DFT results

At the HSE level, inverse trirutile Mn2TeO6 (P21/c) shows a calculated min. direct gap of 1.90 eV. At the HSE level, triclinic NiAsO3 (P1) shows a calculated min. direct gap of 4.40 eV. According to r2SCAN+rVV10, a (001)-oriented surface of triclinic CeB2O4Cl (P-1) has an E_surf of 0.44 J/m². At the HSE level, tetragonal GaAlSb2 (P-4m2) shows a calculated min. direct gap of 1.22 eV and a calculated band gap with SOC of 0.84 eV. At the r2SCAN+U level, Mg4Fe3GaO4(BO3)4 (Pm) shows an average volume per atom of 9.6 Å3/atom. According to r2SCAN+rVV10, for the best-conducting or the mean polarisation, tetragonal SrBiMn2O6 (I4mm) (remark: above a zero of ε1 at 1.28 eV that is too damped to count) has an energy of the lowest-lying plasmon mode for the most conducting or the mean polarization of 10.74 eV. According to r2SCAN+U+rVV10, a (001)-oriented surface of tetragonal CsTlMnCl4 (P4/nmm) has a valence band maximum below the vacuum level of 5.14 eV. According to r²SCAN, a (10-17)-oriented surface of rhombohedral Hf4N3 (R3m) has an E_surf of 1.87 J/m². At the ensemble Monte Carlo (on r2SCAN's valleys corrected by HSE06) level, tetragonal Zn2GeS4 (I-42m) shows a percentage fall in electron velocity from its maximum on doubling the field of 25 %, a maximum electron drift velocity of 1.11 10⁷ cm/s, an electric field to reach 90% of the maximum electron drift velocity of 62 kV/cm, an electron drift mobility in the field direction from Monte Carlo simulation of 240 cm² V⁻¹ s⁻¹, a field strength at which the electron drift velocity vd peaks of 89 kV/cm and an average electron energy at 100 kV/cm of 0.149 eV. At the r2SCAN+rVV10 level, rhombohedral ScInTe3 (R3m) (temperature: 300, grain: 20) shows a c-axis phonon thermal conductivity κph at T = 300 K (Boltzmann transport equation, r²SCAN meta-GGA) of 1.46 W/m-K. According to r2SCAN+U, trigonal Na3Co2AlO6 (P-3m1) has a G of 106 GPa and a modulus of elasticity of 260 GPa. At the r²SCAN level, a (001)-oriented surface of orthorhombic La2CoC (Immm) shows an E_surf of 0.48 J/m². According to isotropic Eliashberg theory in r2SCAN, ScZrN (P-6m2) has an isotropic Eliashberg Tc of 0.0 K. At the r²SCAN level, monoclinic CsCu3TiSe4 (P2) shows a net spin moment of 0.00 μB per atom. According to HSE, orthorhombic Na2SiO3 (Cmc21) has a calculated min. direct gap of 6.12 eV. According to r²SCAN, Pd8GaSn2 (P4/mmm) has a calculated density of 10.84 g cm⁻³, a ΔE vs. competing phases of 38 meV atom⁻¹, a cohesive energy (E_coh) of 4.32 eV atom⁻¹ and a N(EF) of 0.28 per eV per atom.